compound  space group  case  functional  result  experimental value
rhombohedral La<sub>4</sub>Si<sub>3</sub>O<sub>12</sub>  R-3  -  DFT-PBE  E<sub>form</sub> -3.1 eV/atom  -
trigonal CdZn<sub>2</sub>SSe<sub>2</sub>  P3m1  -  GW (G0W0 from PBE)  theoretical band gap 1.9 eV  -
tetragonal Al<sub>2</sub>AsSb  P-4m2  -  vdW-DF-cx  theoretical E<sub>g</sub>^dir 0.758 eV  -
monoclinic Cs<sub>4</sub>K<sub>2</sub>Ni<sub>2</sub>O<sub>5</sub>  C2/m  -  PBE+U  average volume per atom 24 Å³/atom  -
MoFeB  P-62m  -  DFT-PBEsol  electronic density of states near the Fermi level (within about 0.2 eV) 0.542 states/eV per atom; spin polarization P close to the Fermi level 4.87 %; largest atomic spin magnetic moment 1.123 μB  -
GaAlP2  P3m1  -  PET-OMat-S (machine-learned potential)  average volume per atom 21 Å³/atom  -
orthorhombic SrZrO<sub>3</sub>  Cmcm  -2.25% biaxial strain in the (001) plane  DFT-PBEsol  cell parameter a 7.957 angstrom; cell parameter along the b axis 8.053 angstrom; c-axis length 8.362 angstrom; density 5.625 g/cm3; mean NN distance 2.164 angstrom; minimum distance from Sr to its nearest neighbors 2.457 angstrom  unstrained SrZrO3 (Pnma): density 5.48 g/cm³
Mg5Hg2SeTe6  Imm2  -  mBJ  theoretical band gap 1.9 eV  -